Q: What does LAK give for Pb$_3$ZrSn$_2$O$_9$ [Cm, No. 8] (remark: doubtful: it includes the strain energy of another functional's geometry)?
A: The formation energy per atom is -2.1 eV/atom.

Task: estimate the PET-OMAD-S (machine-learned potential) result for Nb$_2$WMo$_4$ [Fmm2, No. 42].
Answer: formation energy per atom 0.0 eV/atom

Q: What does SevenNet-0 (machine-learned potential) give for SrCaCuO$_2$F$_2$ [Cmcm, No. 63]?
A: The formation energy per atom is -2.7 eV/atom.

Q: What does PBEsol give for LuPd$_3$Au [P1, No. 1] (P1 ordering, 39% unlike pairs)?
A: The formation energy per atom is -0.6 eV/atom.

Task: estimate the r2SCAN result for Ti$_2$W$_2$C$_3$ [R-3m, No. 166].
Answer: formation energy per atom -0.4 eV/atom

Q: What does r²SCAN+D3(BJ) give for C$_4$H$_6$Cl$_{10}$Si$_4$ [P-1, No. 2] (remark: doubtful: the cell isn't fully relaxed)?
A: The formation energy per atom is -0.9 eV/atom.

Task: estimate the SCAN+rVV10 result for Fe$_3$Si$_2$ [R-3m, No. 166] (remark: doubtful: it includes the strain energy of another functional's geometry).
Answer: formation energy per atom -0.3 eV/atom

Q: What does PET-MAD-S 1.6 (machine-learned potential) give for In$_3$Al$_2$N$_5$ [R-3m, No. 166]?
A: The formation energy per atom is -0.4 eV/atom.

Task: estimate the r2SCAN result for Pb$_4$STe$_3$ [R3m, No. 160].
Answer: formation energy per atom -0.5 eV/atom

Q: What does r2SCAN give for La$_2$Au$_6$Si [P-3m1, No. 164]?
A: The formation energy per atom is -0.7 eV/atom.

Q: What does HSE06 give for HgIn$_4$P$_4$Se [R3m, No. 160] (remark: doubtful: it includes the strain energy of another functional's geometry)?
A: The formation energy per atom is -0.3 eV/atom.

Task: estimate the optB88-vdW result for Fe$_3$As [Pm-3n, No. 223].
Answer: formation energy per atom 0.0 eV/atom

Q: What does SevenNet-0 (machine-learned potential) give for Lu$_5$CSe$_4$ [I4/m, No. 87]?
A: The formation energy per atom is -1.5 eV/atom.

Task: estimate the r2SCAN result for Hf$_6$CrOsRu$_4$ [Immm, No. 71] (remark: doubtful).
Answer: formation energy per atom -0.7 eV/atom

Task: estimate the PBEsol result for In$_2$Al$_4$P$_3$As$_3$ [P3m1, No. 156].
Answer: formation energy per atom -0.4 eV/atom

Task: estimate the r2SCAN result for CoNi$_{12}$Li$_3$ [P4/mmm, No. 123].
Answer: formation energy per atom 0.0 eV/atom

Q: What does LDA give for ScAuGa [P-62m, No. 189] (remark: doubtful: it includes the strain energy of another functional's geometry)?
A: The formation energy per atom is -0.8 eV/atom.

Task: estimate the LDA result for ZnLa$_5$S$_8$ [I-4, No. 82] (remark: doubtful: it includes the strain energy of another functional's geometry).
Answer: formation energy per atom -2.0 eV/atom

Task: estimate the PET-MAD-S 1.6 (machine-learned potential) result for Sr$_3$Ag$_2$Zn$_2$As$_4$ [P-3m1, No. 164].
Answer: formation energy per atom -0.9 eV/atom

Task: estimate the HSE06 result for GaAl$_4$BP$_6$ [Cm, No. 8] (remark: doubtful: it includes the strain energy of another functional's geometry).
Answer: formation energy per atom -0.5 eV/atom

Q: What does WC give for TiMn$_2$Ga [P4/mmm, No. 123]?
A: The formation energy per atom is -0.3 eV/atom.

Q: What does LDA give for SnMgS$_2$ [I-42d, No. 122] (remark: doubtful: it includes the strain energy of another functional's geometry)?
A: The formation energy per atom is -0.8 eV/atom.

Task: estimate the PBEsol result for RuRhCo$_4$ [C2/m, No. 12].
Answer: formation energy per atom 0.5 eV/atom

Task: estimate the rSCAN result for LaYZn2Ga2 [P-3m1] (remark: doubtful: it includes the strain energy of another functional's geometry).
Answer: formation energy per atom -0.6 eV/atom